First-principles data

crystal & method & remark & result \\
\hline
single Cu adatom on a 3% biaxially compressed Cu(110) surface & transition-state theory on r2SCAN+rVV10 & not checked against measurements; the prefactor is assumed, and may be tenfold off & atomic exchange rate per path, adatom with surface atom, at 25 °C 2.8e+08 s⁻¹; atomic exchange rate per path, adatom with surface atom, at 100 °C 1.9e+09 s⁻¹; atomic exchange rate per path, adatom with surface atom, at 250 °C 1.7e+10 s⁻¹; atomic exchange rate per path, adatom with surface atom, at 400 °C 5.9e+10 s⁻¹ \\
Re adatom on Al(111) & transition-state theory on r2SCAN+rVV10 & this method missed its lab check on barriers; the adatom is metastable, as it's lower once it enters or rearranges the surface; functionals disagree on its spin; the prefactor is assumed, and may be tenfold off & atomic exchange rate per path, adatom with surface atom, at 25 °C 1.3e+11 s⁻¹; atomic exchange rate per path, adatom with surface atom, at 100 °C 3.5e+11 s⁻¹ \\